Computed values

Task: estimate the HSE06 (relaxed in HSE06) result for self-trapped holes (a peroxide at charge +2) in amorphous In-Ga-Zn oxide (In:Ga:Zn = 2:1:3) (remark: a learned potential made the glass; not checked against measurements, and a related check on crystals missed).
Answer: standard deviation over sites at the top of the valence band of the effective correlation energy U 0.27 eV